With PBE+rVV10L, we obtain for a (100) slab of RuNiGe2 (space group P2_1) (film thickness 14.3 Å) a density of states within about 0.2 eV of the Fermi level of 0.465 states/eV per atom.
Calculations on a (110) slab of MnAu4 (space group I4/m) (film thickness 4.5 Å) with DFT-PBEsol yield a density of states within about 0.2 eV of the Fermi level of 0.316 states/eV per atom, a spin polarisation near the Fermi level of -29.23 % and a largest spin moment on one atom of 3.964 μB.
Calculations on a (001) slab of IrPd2NiGe2 (space group P-4m2) (film thickness 19.3 Å) with DFT (LDA) yield a density of states within about 0.2 eV of the Fermi level of 0.480 states/eV per atom.
Calculations on the (100) surface of TaNb4Ru5 (space group C2/m) (19.9 Å film) with DFT-r2SCAN yield a density of states within about 0.2 eV of the Fermi level of 0.623 states/eV per atom.
Calculations on a (100) slab of ZrTiSi2 (space group Pmn2_1) (film thickness 7.5 Å) with DFT-PBE yield a density of states within about 0.2 eV of the Fermi level of 0.601 states/eV per atom.
With WC, we obtain for a (0001) slab of dhcp Co (film thickness 4.0 Å) a density of states within about 0.2 eV of the Fermi level of 0.770 states/eV per atom, a spin polarisation near the Fermi level of -56.86 % and a largest spin moment on one atom of 1.727 μB.
Calculations on a (110) slab of ZrSi2-type HfSi2 (film thickness 7.1 Å) with DFT-PBE yield a density of states within about 0.2 eV of the Fermi level of 0.428 states/eV per atom.
With LDA (VWN), we obtain for CoI2 (space group P-3m1) a density of states within about 0.2 eV of the Fermi level of 0.885 states/eV per atom, a mean Fermi velocity of 2.300 10⁵ m/s, a spin polarisation near the Fermi level of 86.93 % and a largest spin moment on one atom of 0.871 μB.
With DFT-PBE, we obtain for CaAl2Si2 (space group P-3m1) a density of states within about 0.2 eV of the Fermi level of 0.131 states/eV per atom.
With DFT (LDA), we obtain for a sheet of InPN2 (space group P3m1) (4 layers) a density of states within about 0.2 eV of the Fermi level of 0.216 states/eV per atom.
Calculations on a (010) slab of Ba2AlSb (space group Amm2) (film thickness 10.5 Å) with PBE+D3 yield a density of states within about 0.2 eV of the Fermi level of 0.927 states/eV per atom.
Calculations on a (110) slab of rocksalt InN (space group Fm-3m) (film thickness 6.6 Å) with DFT-PBEsol yield a density of states within about 0.2 eV of the Fermi level of 0.185 states/eV per atom.
Calculations on the (010) surface of WPtNi (space group Imm2) (7.5 Å film) with DFT-PBEsol yield a density of states within about 0.2 eV of the Fermi level of 1.063 states/eV per atom.
With DFT-r2SCAN, we obtain for a (100) slab of V3B2 (space group P4/mbm) (film thickness 5.7 Å) a density of states within about 0.2 eV of the Fermi level of 0.822 states/eV per atom.
With DFT-PBEsol, we obtain for a film with its surfaces parallel to the (110) planes of TaC (thickness t ≈ 8 Å) a density of states within about 0.2 eV of the Fermi level of 0.353 states/eV per atom.
Calculations on a (110) slab of B2 AuMg (film thickness 9.2 Å) with DFT (LDA) yield a density of states within about 0.2 eV of the Fermi level of 0.316 states/eV per atom.